ruthenium cobalt aluminum silicide (RuCo4AlSi4) (Amm2, No. 38)
functional: PBEsol+DMFT
highest long-lived on-site d-electron moment in the paramagnetic (PM) phase: 0.322 μ_B
largest equal-time local magnetic moment of any d shell: 1.381 μ_B
ratio of the quasiparticle effective mass to the band mass: 1.490

V-Cr-Mn compound VCr2Mn (I4/mmm, No. 139)
functional: PET-OMat-S (machine-learned potential)
remark: without LO-TO splitting
highest-frequency Γ mode without LO–TO splitting: 343 1/cm

VIr3In2 (P4/mmm)
functional: SevenNet-0 (machine-learned potential)
remark: without LO-TO splitting
highest-frequency Γ mode without LO–TO splitting: 270 1/cm

cesium cadmium indium phosphide (CsCdInP2) (C2/m, No. 12), S dopant on a P site (3-fold site), 1/12 substitution
functional: LDA
calculated widest band gap in the vicinity of the Fermi level: 0.351 eV
calculated ε(lowest unoccupied) − ε(highest occupied): 0.000 eV

iron aluminum silicide (FeAlSi) (I4mm, No. 107), neutral antisite Fe on the Al sublattice, pure-element reservoirs, 27-atom supercell
functional: r²SCAN
formation energy: 0.49 eV

scandium niobium boride (Sc2NbB6) (P6/mmm, No. 191)
functional: r²SCAN
V/N: 9.6 Å³/atom

InKIBr2 (P1, No. 1)
functional: LDA
harmonic mean of the directional hole effective masses: 0.766 m_0

Zr-Cd compound ZrCd3 (Pm-3m, No. 221), (111) slab, 15.0 Å slab
functional: TM
remark: doubtful: it includes the strain energy of another functional's geometry
surface formation energy: 1.38 J m⁻²

rock-salt MgSe (Fm-3m), P substituting for Mg, 1 in 16
functional: r²SCAN
total magnetic moment per cell: 0.999 μ_B
largest local magnetic moment (spin contribution): 0.347 μ_B

Ag2HgGeS3Te (Cm), Bi substituting for Te, 1 in 4
functional: MS1
remark: doubtful: it includes the strain energy of another functional's geometry
energy of substitution: 0.96 eV

BZrN2Cl (I-4m2, No. 119)
functional: LDA
calculated smallest valence-to-conduction band gap at the same k-point: 2.745 eV

Y2Be2SiO7 (P-421m, No. 113), (100) slab, 3.6 Å slab
functional: r²SCAN+D3(BJ)
surface formation energy: 1.64 J m⁻²

chalcopyrite silver aluminum telluride
functional: HSE06
calculated widest band gap in the vicinity of the Fermi level: 2.095 eV
calculated ε(lowest unoccupied) − ε(highest occupied): 2.095 eV
expt.: band gap 2.35 eV (chalcopyrite)

IrPdGe (P4/nmm), (100) surface, 7.7 Å film
functional: r²SCAN
vacuum work function: 4.92 eV

magnesium copper aluminum selenide (Mg2CuAlSe4) (I-42m, No. 121), Na dopant on a Mg site, 1/8 substitution
functional: r²SCAN
energy of substitution: 1.63 eV

barium rhodium silver nitride (Ba2RhAgN) (P4/mmm, No. 123), Au dopant on an Ag site, 1/6 substitution
functional: PET-OMat-S (machine-learned potential)
energy of substitution: -0.92 eV

Mg-Sc-Au-In compound MgSc2Au4In, (11-20) surface slab, approximately 12 Å thick, {110} in cubic notation, with gallium replacing the outermost indium
functional: PBEsol
DOS near EF (about ±0.2 eV): 0.529 states/eV per atom

vanadium iron antimonide (VFeSb) (P63/mmc, No. 194)
functional: HISS
calculated band-gap energy: 0.00 eV

zirconium molybdenum tungsten germanide (Zr8MoWGe6) (I-42m, No. 121)
functional: r²SCAN
DOS near EF (about ±0.4 eV): 0.543 states/eV per atom
shear modulus (VRH average): 77.55 GPa
Young's modulus (Voigt–Reuss–Hill average): 198.5 GPa
Zr4MoGe3–Zr4WGe3 mixing energy (I4/mcm endmembers as reference): 0.019 meV per atom
Voigt-Reuss-Hill Poisson ratio ν_VRH: 0.280
aggregate compressional wave velocity VP: 5.589 km/s

tantalum niobium silicide (TaNbSi) (Fmmm, No. 69)
functional: PBEsol+DMFT
highest long-lived on-site d-electron moment in the paramagnetic (PM) phase: 0.089 μ_B
largest equal-time local magnetic moment of any d shell: 1.728 μ_B
ratio of the quasiparticle effective mass to the band mass: 1.053

In6NP5 (P3m1, No. 156), neutral interstitial O, pure-element reservoirs, 36-atom supercell
functional: r²SCAN
formation energy: -1.11 eV

Hf3Zr2S2Se8 (Cm)
functional: TM
remark: doubtful: it includes the strain energy of another functional's geometry
formation energy from the elements: -1.44 eV/atom

La-Ir-Pt compound La3IrPt2 (C2/m, No. 12), (100) slab, 13.7 Å slab
functional: PET-MAD-S 1.6 (machine-learned potential)
surface formation energy: 1.07 J m⁻²

Mn-Pd-Ga compound MnPd3Ga2 (P4/mmm, No. 123), (110) slab, 4.4 Å slab
functional: r²SCAN
remark: doubtful
spin polarization around the Fermi energy: 13.79 %